Computed values

## CClN in R3m
MVS results
electron effective mass: 1.12 m_0

## Br6 K2 Sn1 in I4/m, on the lattice of K2GeBr6
DFT-PBEsol results
electron effective mass: 0.40 m_0

## Ba2BiTaO6 in R-3, +3.6% shear strain between [1-100] and [0001]
hybrid DFT (HSE06) results
electron effective mass: 0.48 m_0

## C4H12F4O2Te2Ge2 in P-1, at 4.5 GPa
rVV10 results
electron effective mass: 0.63 m_0

## wurtzite CdSe, +1.2% uniaxial strain along [1-100]
hybrid DFT (HSE06) results
electron effective mass: 0.11 m_0
observed: unstrained CdSe (P63mc): electron mass = 0.13 m_e (at Γ)

## Cu1 O3 Si1 in Pmma, -2.4% biaxial strain in the (001) plane, other dimensions held
mBEEF results
remark: not the ground state; doubtful
electron effective mass: 2.26 m_0

## ordered Ba1.5Ca0.5WO3F4 in P1
DFT (r2SCAN) results
remark: doubtful
electron effective mass: 2.72 m_0

## Li2SnGeS4 in Cm, -1% biaxial strain in the (100) plane
LAK results
remark: doubtful
electron effective mass: 0.59 m_0

## Ba4 O7 S1 Sn2 in C2/m
hybrid DFT (HSE06) results
electron effective mass: 0.44 m_0

## ordered MgSe0.5S0.5 in Pmc21
hybrid DFT (HSE06) results
electron effective mass: 0.24 m_0

## Al6 S1 Se5 in P3m1, -1.5% biaxial strain in the (0001) plane
GLLB-SC results
electron effective mass: 0.56 m_0

## Cs2 Si1 Zn1 in Cmcm
hybrid DFT (HSE06) results
remark: doubtful
electron effective mass: 0.44 m_0

## N in Immm, at 1.5 GPa
r2SCAN+D3(BJ) results
electron effective mass: 1.60 m_0

## LiBaCa3B3N6 in R-3m
DFT-PBEsol results
electron effective mass: 0.40 m_0

## Cs2AuH5 in I4mm, -3% biaxial strain in the (001) plane
HSE03 results
electron effective mass: 0.70 m_0

## C2 Cl4 N3 P1 in Cmcm, +1% biaxial strain in the (001) plane, other dimensions held
rVV10 results
remark: doubtful
electron effective mass: 3.88 m_0

## Ge2 N3 P1 in P21
DFT (r2SCAN) results
electron effective mass: 0.57 m_0

## Al3PO7 in R3m
DFT-PBEsol results
electron effective mass: 0.42 m_0

## Hf4SnS7Se3 in P3m1
r2SCAN+D3(BJ) results
electron effective mass: 0.50 m_0

## cubic Pb2ScNbO6 in Fm-3m
hybrid DFT (HSE06) results
electron effective mass: 0.28 m_0

## CsKSn2As2 in P3m1
HSEsol results
electron effective mass: 0.12 m_0

## Zn4InAlO7 in P63/mmc, -1.6% uniaxial strain along [1-100]
DFT (r2SCAN) results
electron effective mass: 0.27 m_0

## PbSiCl6 in Fm-3m
TASK results
electron effective mass: 0.37 m_0

## O1 S8 in Pca21
r2SCAN+D3(BJ) results
electron effective mass: 1.99 m_0

## Cl1 S1 Y1 in Pmmn
HSE06+D3 results
remark: doubtful
electron effective mass: 0.72 m_0

## Cu2 Hg1 S1 Si1 Te3 in Cm
hybrid DFT (HSE06) results
electron effective mass: 0.19 m_0

## chalcopyrite CuAlSe2, +1% uniaxial strain along [001], other dimensions held
hybrid DFT (HSE06) results
electron effective mass: 0.16 m_0

## Al2 Au1 Li1 Se4 in I-42m
DFT-PBEsol results
electron effective mass: 0.18 m_0

## 2H-BaNiO3
MN15-L results
electron effective mass: 1.39 m_0

## YbI2 in Pnma
MGGAC results
electron effective mass: 0.51 m_0

## RbKCu4Cl4I2 in Pm
hybrid DFT (HSE06) results
electron effective mass: 0.37 m_0

## C8H14O4 in P1, at 2 GPa
rVV10 results
remark: doubtful
electron effective mass: 7.22 m_0